{"formula": "hexagonal CuZn4AsTe3", "sg": "P63mc, No. 186", "xc": "HSE06+D3", "calculated smallest direct band-gap energy E_g,dir [eV]": 1.30, "theoretical density [g/cc]": 6.00}